r²SCAN with HSE06 band edges run on monoclinic AlNbO4, N_O defect, site 4i at 0.27 0 0.17, in the growth that favours it most finished: formation energy with Fermi level in mid gap = 2.34 eV
r²SCAN with HSE06 band edges run on Na2Ba2UO2S4 (space group P-1), V_O defect, in the growth that favours it most (remark: further charges may be stable) finished: formation energy with Fermi level in mid gap = 1.40 eV
r²SCAN with HSE06 band edges run on ZnAs2 (space group P43212), O on As's site, site 8b at 0.0 0.98 0.87, in the growth that favours it most finished: formation energy with Fermi level in mid gap = 2.37 eV
r²SCAN+rVV10 with HSE06 band edges run on MoSeS (space group P-6m2), F_S defect, in the growth that favours it most finished: formation energy with Fermi level in mid gap = 1.42 eV
r²SCAN+rVV10 with HSE06 band edges run on Cu2Ga2Te3S (space group C2), Mg_Ga defect, in the growth that favours it most finished: formation energy with Fermi level in mid gap = 0.42 eV
r²SCAN with HSE06 band edges run on Ag2HgSiS4 (space group I-42m), Li on Hg's site, in the growth that favours it most finished: formation energy with Fermi level in mid gap = 0.14 eV
r²SCAN with HSE06 band edges run on KTaP2O6(P2O7) (space group P212121), N on O's site, site 4a at 0.01 0.27 0.51, in the growth that favours it most finished: formation energy with Fermi level in mid gap = 1.71 eV
r²SCAN with HSE06 band edges run on ScTiSbO6 (space group P-31c), Si_Sb defect, in the growth that favours it most finished: formation energy with Fermi level in mid gap = 1.32 eV
r²SCAN with HSE06 band edges run on SrZnPF (space group P4/nmm), H_i defect, in the growth that favours it most finished: formation energy with Fermi level in mid gap = 1.55 eV
r²SCAN with HSE06 band edges run on ScAlTeO6 (space group P-31c), V_Al defect, in the growth that favours it most (remark: further charges may be stable) finished: formation energy with Fermi level in mid gap = 3.47 eV
r²SCAN+rVV10 with HSE06 band edges run on BaAl2Te4 (space group P4/nbm), interstitial Te, in the growth that favours it most finished: formation energy with Fermi level in mid gap = 1.26 eV
r²SCAN+rVV10 with HSE06 band edges run on Ba2Ge2Te5 (space group Pna21), Br_Te defect, site 4a at 0.08 0.7 0.55, in the growth that favours it most finished: formation energy with Fermi level in mid gap = 0.71 eV